Computed values

crystal, case, method, remark, result
an O vacancy with added H near the interface of amorphous Al2O3 on amorphous InGaZnO4, 1.6 Å into the amorphous InGaZnO4 from interface 2, HSE06, one site in one model; one charge is only metastable; the glass itself may hold the carrier; the passivant doesn't stay bonded at the defect; includes a wider rearrangement of the stack; an unsure charge correction; its depth differs with its charge; this method missed its lab check, (+3/+1) charge transition level above the VBM of amorphous InGaZnO₄ 2.73 eV
"oxygen vacancy with incorporated nitrogen near the interface of amorphous SiO₂ on amorphous InGaZnO₄, model 2", 2.3 Å into the amorphous InGaZnO4 from interface 1, HSE06, one site in one model; includes a wider rearrangement of the stack; this method missed its lab check, (+2/+1) charge transition level above the VBM of amorphous InGaZnO₄ 1.49 eV
O interstitial near the amorphous HfO₂/amorphous InGaZnO₄ interface, "3.9 Å into the amorphous HfO2 from interface 1, bonded to 3 Hf + 1 O at charge +2, bonded to 3 Hf at charge -2", HISS, one site in one model; a metastable level in HSE06; the glass itself may hold the carrier; not converged with the cell's size; the same calculation in HSE06 missed its lab check, (0/-1) charge transition level above the VBM of amorphous InGaZnO₄ 3.18 eV